{"compound": "AlN (aluminium nitride)", "system": "complex of a C-for-N substitution and a Ga-for-Al substitution (C(N)–Ga(Al)), charge 0, spin 1/2, about C1 symmetry, nucleus: Al with 3 N at 1.87 to 1.92 Å and 1 C at 1.95 Å, 1.95 Å from the atom with the most spin", "method": "DD-PBE0 on HSE06 geometries", "remark": "the isotropic part lacks core polarization", "isotropic ²⁷Al hyperfine coupling a [MHz]": -2.05, "axial ²⁷Al hyperfine coupling b (A∥ = a + 2b) [MHz]": 6.93}